Calculated properties

Compound; System; Functional; Remark; Base-10 logarithm of the uptake rate on Mo(110) relative to Ta2O5 at 550 °C
pristine Mo(110) compared to a-Ta2O5 with a surface OH density of 4.7 per nm²; "initial uptake of MoCl5 after the inhibitor aniline (100 Pa; a layer with a one-molecule gap in each cell wherever it stays), at 10 Pa precursor"; transition-state theory on r2SCAN+rVV10 (no better than guessing on published processes); "this method missed its lab check on sticking probabilities; first steps on ideal surfaces, not a film's selectivity; one patch of a glass that a learned potential made; the slab has a lower form; this approach missed its lab check on selectivity; uptake on Mo(110) may be too high; uptake on Ta2O5 may be too low"; 2.4